First-principles data

Cu$_5$Zn$_4$Sn (space group P4/mmm, No. 123)
functional: DFT (r2SCAN)
crystallographic density D$_x$: 8.536 g/cm^3
mean NN distance: 2.567 Å
avg. distance from Sn to its 14 NNs: 2.984 Å

ZrTa$_2$MoS$_8$ (space group Pmm2, No. 25), neutral $\mathrm{Va_{S}}$ (next to 2 Mo and 1 Ta), 24-atom supercell, referenced to the pure elements
functional: rVV10
E$_{form}$: 3.04 eV

Al$_4$NP$_2$As (space group Pmm2, No. 25)
functional: DFT-PBEsol
density of states within about 0.4 eV of the Fermi energy: 0.041 states/eV per atom

PtNi3 (space group R-3m)
functional: EAM (force field)
bulk modulus K: 211 GPa

YScInN3 (space group P2/m), P substituting for N (next to 3 In, 1 Sc and 2 Y), 1 in 12
functional: DFT-PBEsol
substitution energy: 2.28 eV

SrPdAg4 (space group F-43m), neutral Ag-on-Pd antisite, 24-atom cell
functional: DFT (r2SCAN)
mean outward relaxation of the nearest neighbours around the defect: 0.016 Å
displacement d$_{max}$ of the most displaced host atom: 0.042 Å

Ta$_2$PdS$_6$ (space group C2/m, No. 12)
functional: rVV10
ΔE$_f$: -0.95 eV/atom

Cd$_7$S$_2$Se$_3$Te$_2$ (space group Cm, No. 8), $\mathrm{Cl_{Te}}$ (site 1 of 2), substituted fraction x = 1/6
functional: vdW-DF3-opt2
remark: doubtful: it includes the strain energy of another functional's geometry
substitution energy: -0.55 eV